a-SiO2 (4.1 OH/nm²), band of the O-H stretch of hydrogen-bonded OH bonded to Si (the highest in wavenumber of 3 such; one mode per cell) at the reacting site before the step O-H* + O-Hf(C5H5)(NMe2)2* → (O)2Hf(C5H5)(NMe2)* + HNMe2 (earlier: HfCp(NMe2)3 binds at O-H and loses NMe2 as HNMe2), lateral cell size 1.5 nm² / rev-vdW-DF2 (remark: not checked against measurements; one small patch, and a learned potential made the glass) / infrared intensity (per cell, field normal to the surface) 40 km/mol
WC [P-6m2], Ni migration by the vacancy mechanism, on C's site, paired with a vacancy of C / r2SCAN meta-GGA (remark: this method missed its lab check) / activation energy of diffusion at a fixed vacancy concentration 2.44 eV
gaseous PtCl4, name: platinum tetrachloride / ωB97X-D3(BJ) / Pt-Cl distance (center to ligand) 2.216 Å / smallest Cl-Pt-Cl angle 90 degrees / largest Cl-Pt-Cl angle 180 degrees
monoclinic (P21/c) HfO2 with Sn on 3.12% of the cation sites, stress-free, one quasi-random Hf31SnO64 cell / DFT (PBEsol) (remark: not checked against measurements) / calculated band gap (counting any defect levels) 3.7 eV
bare (110) face of tungsten, reaction Mo(cht)(CO)3 → Mo(cht)(CO)2* + CO* (Mo(cht)(CO)3 = tricarbonyl(cycloheptatriene)molybdenum) at a full inhibitor layer of 3-hexyne (bound by hexyne → C6H9* + ½ H2; 3.4 per nm²), at a gas pressure of 10 Pa, in a 1.48 nm² simulation cell / transition-state theory on r2SCAN+rVV10 (remark: not checked against measurements; an unconfirmed saddle; with estimated vibrations) / Arrhenius activation energy of the reaction from the adsorbed state (250 °C) 1.66 eV / log10 of the prefactor of the reaction from the adsorbed state in s⁻¹ (250 °C) 9.7 / log10 of the rate constant of the reaction from the adsorbed state in s⁻¹ (250 °C) -6.3 / log10 of the forward rate per site in s⁻¹, ignoring the reverse reaction (250 °C) -15.2
a-InGaZnO4 cooled at a rate of 3 × 10¹² K/s, In atom (neighbours O at 2.11, 2.12, 2.15, 2.22, 2.24 and 2.42 Å; nearest metal Zn at 2.93 Å; 4.68 Å from the defect) at an O vacancy (charge +1; the missing O was bonded to 1 Ga and 3 Zn; nearest metals Ga at 1.9 Å, Zn at 2.1 Å, Zn at 2.8 Å, Zn at 3.1 Å and Ga at 3.3 Å) / r2SCAN meta-GGA (remark: not checked against measurements; a learned potential made the glass; it may ionize in a larger cell; this method's Ga and In couplings were 30 to 70% too small in two measured radicals; the isotropic part lacks core polarization; this form is never the stable one in HSE06) / isotropic ¹¹⁵In hyperfine coupling 57.6 MHz / principal ¹¹⁵In hyperfine value (smallest in size) 56.6 MHz / principal ¹¹⁵In hyperfine value (middle in size) 56.9 MHz / principal ¹¹⁵In hyperfine value (largest in size) 59.4 MHz
aqueous oxidation of the Si-Si bond of Si(SiH3)(NH2)(OH)-SiH3 (a cluster model of silicon with nitrogen) by HO2⁻, 3 additional explicit water molecules, 1 M etchant, stepwise oxidation / PBE0-D3(BJ)/SMD//B3LYP-D4 (remark: this method missed its lab check; the change with temperature is unreliable) / log10 of the Eyring rate per bond in s⁻¹ (80 °C, 1 mol/L of etchant) 7.5
Si(100)-(2×1), with one F on each dimer atom, etch step (*Ge)2SiF2 + F2(g) → (*Ge)SiF3 + *GeF (F2 breaking the Si-Ge back bond; once the site has reacted with 1 F2; Ge in place of three of the site's Si neighbours), 1.18 nm² cell / r2SCAN+rVV10 (remark: not checked against measurements; a ligand bridges two atoms, which the equation doesn't show) / reaction energy (from the separated reactants to the product) -7.04 eV
gas-phase ion-pair formation e⁻ + SnCl3(OiPr) → SnCl2(OiPr)⁺ + Cl⁻ + e⁻ / B2GP-PLYP-D3(BJ)//ωB97X-D3(BJ) (remark: not checked against measurements) / thermochemical threshold energy at 0 K 8.09 eV
gas-phase reaction MoOCl4 + Si(OH)(CH3)(OSiH3)2 → MoO(OSi(CH3)(OSiH3)2)Cl3 + HCl, second reactant: a molecular model of a silanol beside a methyl; surface modeled: a low-k organosilicate / transition-state theory with Eckart tunneling on PBE0-D3(BJ)//ωB97X-D3(BJ) (remark: not checked against measurements) / log10 of the rate constant in cm³ molecule⁻¹ s⁻¹ (100 °C, high-pressure limit) -16.5 / log10 of the rate constant in cm³ molecule⁻¹ s⁻¹ (200 °C, high-pressure limit) -16.6 / log10 of the rate constant in cm³ molecule⁻¹ s⁻¹ (300 °C, high-pressure limit) -16.6 / log10 of the rate constant in cm³ molecule⁻¹ s⁻¹ (400 °C, high-pressure limit) -16.6
beta-Ga2O3, W-for-Ga substitution, octahedrally coordinated Ga site, q = +3, defect density 1e20 cm⁻³, without phonon-carrier scattering / r2SCAN + T-matrix and Boltzmann transport (remark: this method missed its lab check on dopants that give free carriers; the change in the bonds probably reaches beyond the atoms calculated; the longest shear waves are probably too slow) / mean phonon-defect scattering rate from the mass change alone (1 THz) 0.25 ns⁻¹
amorphous In-Ga-Zn oxide (In:Ga:Zn = 2:1:2), O atom (bonded to 2 In and 1 Zn; 3.10 Å from the defect) at interstitial H (charge -1; as a hydroxyl; nearest metals Zn at 2.3 Å, In at 2.5 Å, Zn at 2.5 Å, In at 2.6 Å and Ga at 2.7 Å) / r2SCAN meta-GGA (remark: such values missed their lab check; a learned potential made the glass; it may ionize in a larger cell; metals trap two of the electrons, and in HSE06 such forms are almost never as stable as charge +1; includes a lasting rearrangement of the glass) / quadrupole coupling C_Q of ¹⁷O 4.26 MHz / field-gradient asymmetry η 0.63
bare MgO(100), C atom (bonded to H, N and 2 C; one of 2 alike) of intact adsorbed SiH3(NiPr2), coverage 0.71 per nm² / PBEsol ΔSCF on r2SCAN+rVV10 geometries (remark: not checked against measurements) / core-level C 1s binding-energy shift (relative to C bonded to H, N and 2 C in gaseous SiH3(NiPr2)) -1.59 eV
reaction cyclo[C(CH2CH3)(SiH2)CHCHCHCH]* → cyclo[C(CH2CH3)(SiH)CHCHCHCH]* + H* on Ni/Si-terminated NiSi(010) (axes b < a < c) / rev-vdW-DF2 (remark: this method missed its lab check) / activation barrier from the adsorbed reactant 0.31 eV
AlN [P63mc], Fe on Al's site at the inversion domain boundary of the type IDB* on (10-10), charge 0 / r2SCAN meta-GGA (remark: not checked against measurements) / segregation energy (on the site nearest the fault plane, negative if bound) -0.021 eV
Ti-doped tetragonal HfO2 (P42/nmc) with 6.25% of the cation sites substituted, polar-phase (111) in-plane lattice, ε_∥ = -1%, this phase in its lowest-energy epitaxial orientation, single quasirandom Hf30Ti2O64 supercell / r2SCAN+rVV10 (remark: the tetragonal cell is distorted, and is tetragonal only on average) / mean Bader charge of Ti 2.33 e / mean Bader charge of Hf 2.73 e / mean Bader charge of O -1.35 e
amorphous phase of TiSi2, quenched from the melt / DFT (PBEsol) (remark: a learned potential made the glass) / density 3.93 g/cm³ / volume change from the Fddd crystal with as many atoms (uncertain by 0.5 points or more) 6.3 %
dissociation step *Mo(CO)2 → *Mo(CO) + *CO on N/Mo(110) with 10.7 N atoms per nm² already on the surface, simulation cell of 1.12 nm² in the surface plane / RPBE//rev-vdW-DF2 (remark: this method puts whole depositions too far uphill; the surface itself rearranges; the layer has a lower arrangement that the search missed) / reaction energy (each species adsorbed separately) -0.50 eV
bare, unpassivated (0001) surface of the α polymorph of Al2O3, C atom (in C4H10Ga; bonded to 2 H, C and Ga) of reacted GaEt3 (split into C4H10Ga (on Al and O) and C2H5 (on Al)), coverage 0.73 × 10¹⁴ cm⁻² / PBEsol ΔSCF on r2SCAN+rVV10 geometries (remark: not checked against measurements; other products may be lower) / core-level C 1s binding-energy shift (relative to C bonded to 2 H, C and Ga in gaseous GaEt3) 0.23 eV
the product complex of the gas-phase protolysis CoCp2 + N2H4 → Co(NH2NH)Cp + CpH, doublet / ωB97X-D3(BJ) / Co-C distance (bond that the reaction breaks) 3.55 Å / Co-C Mayer bond order (bond that the reaction breaks) 0.00 / H-N distance (bond that the reaction breaks) 2.51 Å / H-N Mayer bond order (bond that the reaction breaks) 0.00 / Co-N distance (bond that the reaction forms) 1.85 Å / Co-N Mayer bond order (bond that the reaction forms) 1.41
rock salt AlN with B on 12.5% of the cation sites and Y on 12.5% of the cation sites, stress-free, one quasi-random Al36B6Y6N48 cell / r2SCAN+rVV10 / volume per cation site 18.76 Å³
hydroxylated monoclinic ZrO2(-111) surface with a bridging OH density of 4.5 nm⁻², reaction O-H* + O-Zr(NEtMe)3* → (O)2Zr(NEtMe)2* + HNEtMe (later ligand exchange; following O-H* + Zr(NEtMe)4 → O-Zr(NEtMe)3* + HNEtMe; the grafted Zr is bonded to two O of the surface), 1.33 nm² slab cell / r2SCAN+rVV10 / zero-point correction to the activation barrier -0.14 eV
gas-phase dissociation SiMeBr3 → SiMeBr2 + Br / ωB97M-V//ωB97X-D3(BJ) (remark: not checked against measurements) / bond dissociation energy at 0 K 3.96 eV
gas-phase reaction P(OiPr)3 → P(OiPr)2 + OiPr / a collision-limit estimate on ωB97M(2)//PBE0-D3(BJ) (remark: not checked against measurements) / log10 of an upper bound on the high-pressure rate constant in s⁻¹ (200 °C) -23.3 / log10 of an upper bound on the high-pressure rate constant in s⁻¹ (300 °C) -15.6 / log10 of an upper bound on the high-pressure rate constant in s⁻¹ (400 °C) -10.1